Calculated properties

With r2SCAN with HSE06 band edges, we obtain for Cl_O in Ba2ScO3F in I4mm (site 2a at 0 0 0.48) (remark: further charges may be stable) a donor ionization energy (0/+) of 0.29 eV.
With r2SCAN with HSE06 band edges, we obtain for Cl_O in WMoO6 in Amm2 (site 4e at 0.5 0.24 0.34, in the growth that favours it most) (remark: further charges may be stable) a formation energy (charge +1, Fermi level at VBM) of -0.96 eV.
Calculations on a tetragonal TaP(001)/trigonal CaMg2Bi2(0001) junction with r2SCAN+rVV10 (remark: this method failed a lab check: work of separation) yield a W_sep of 0.74 J/m^2.
Calculations on Sr3Fe(CN)3 in P-3 with r²SCAN yield a Vzz(Sr) of 7.25 ×10²¹ V/m², a ηQ(Sr) of 0.49, a magnitude of CQ(Sr) of 53.5 MHz, a highest zero-field quadrupole resonance frequency of the Sr nuclei of 8.74 MHz, a Vzz(Fe) of 12.9 ×10²¹ V/m² and a ηQ(Fe) of 0.00.
Calculations on Hf2ZrFe9 in R-3m with r2SCAN + SOC yield an orbital moment of Hf for c-axis magnetisation of -0.052 Bohr magnetons, an orbital moment of Zr for c-axis magnetisation of -0.018 Bohr magnetons, a mL(Hf) with spins along the a direction of -0.046 Bohr magnetons and a mL(Zr) with spins along the a direction of -0.022 Bohr magnetons.
With r2SCAN + SOC, we obtain for TaFeNi2 in P4/mmm a mL(Fe) with spins along the a direction of 0.030 Bohr magnetons.
Calculations on the 193Ir nuclear gamma resonance (NGR) spectrum of ScIrGaAl4 in P4/mmm with r²SCAN yield a Mössbauer quadrupole splitting of iridium of 1.36 mm/s, a Vzz(Ir) of 8.84 ×10²¹ V/m² and a ηQ(Ir) of 0.00.
With r2SCAN+rVV10, we obtain for Cu2HgSiTe3S in Cm an rms displacement of Si along the a axis at 298 K of 0.099 Å, an rms displacement of Si along the b axis at 298 K of 0.098 Å, a root-mean-square displacement of silicon along the c axis at 298 K of 0.095 Å, an rms displacement of Te along the a axis at 298 K of 0.109 Å, an rms displacement of Te along the b axis at 298 K of 0.103 Å and a root-mean-square displacement of tellurium along the c axis at 298 K of 0.109 Å.